First-principles data

At the r²SCAN level, F at an interstitial site in amorphous In-Ga-Zn oxide (In:Ga:Zn = 1:3:2 at. ratio) (net charge -1, twofold-coordinated fluoride, Ga–F = 1.91 Å, Zn–F = 2.16 Å) (remark: a learned potential made the glass) shows a highest harmonic frequency from a partial Hessian of the defect atoms only of 410 1/cm and a Bader charge of that F of -0.80 e.

At the r²SCAN level, interstitial fluorine in low-density amorphous InGaZnO₄ (5.53 g/cm³) (-1 charge state, F as fluoride coordinated to two Zn atoms at 1.95 and 2.08 Å) (remark: a learned potential made the glass) shows a highest harmonic frequency from a partial Hessian of the defect atoms only of 394 1/cm and a Bader charge of that F of -0.80 e.

At the r²SCAN level, interstitial chlorine in amorphous indium zinc oxide (In:Zn = 5:1) (charge -1, as a chloride ion, with Cl bonded to In at 2.64 Å, In at 2.92 Å) (remark: a learned potential made the glass) shows a highest harmonic frequency from a partial Hessian of the defect atoms only of 245 1/cm and a Bader charge of that Cl of -0.71 e.

According to r²SCAN, interstitial fluorine in amorphous indium gallium oxide (In:Ga = 3:1) (net charge -1, twofold-coordinated fluoride, Ga–F = 1.86 Å, In–F = 2.55 Å) (remark: a learned potential made the glass) has a highest harmonic frequency from a partial Hessian of the defect atoms only of 467 1/cm and a Bader charge of that F of -0.80 e.